Simulation summary

film of Pt(100) [Fm-3m] on ZrRu(110) [Pm-3m], fit 3
functional: r2SCAN+rVV10
work of separation (WoS): 5.60 J m-2
shortest interfacial contact distance: 2.62 angstrom
contact potential difference Φ(Pt) − Φ(ZrRu): 1.55 eV

F-43m ZnS(100) on I-42m Ag2ZnSnS4(001)
functional: r2SCAN+rVV10
work of separation (WoS): 1.21 J m-2
shortest interfacial contact distance: 2.43 angstrom
interface dipole: 1.13 eV

film of Pt(110) [Fm-3m] on Sm2O2Te(103) [I4/mmm]
functional: r2SCAN+rVV10
remark: this method failed a lab check: work of separation
work of separation (WoS): 2.16 J m-2

film of Bi2S3(100) [Pnma] on Sb2S3(100) [Pnma]
functional: r2SCAN+rVV10
work of separation (WoS): 0.516 J m-2
shortest interfacial contact distance: 3.32 angstrom
interface dipole: 0.0659 eV

film of Ru(0001) [P6_3/mmc] on NiGe(001) [Pnma], fit 2
functional: r2SCAN+rVV10
work of separation (WoS): 3.34 J m-2
shortest interfacial contact distance: 2.34 angstrom
contact potential difference Φ(Ru) − Φ(NiGe): 0.612 eV

Fm-3m Na2S(110) on Pnma SnSe(100), fit 2
functional: r2SCAN+rVV10 with HSE06 band edges
valence band lineup (Na2S measured from SnSe): -1.77 eV
conduction band lineup (Na2S measured from SnSe): 0.837 eV

NaMgF3(001) [Pnma]/CaP(10-10) [P-62m] junction
functional: r2SCAN+rVV10 with HSE06 band edges
valence band lineup (NaMgF3 measured from CaP): -6.46 eV
conduction band lineup (NaMgF3 measured from CaP): 2.12 eV

Hf3Zr3Os2 (P4/mmm)
functional: DFT-r2SCAN
shear modulus: 69 GPa
tensile modulus: 176 GPa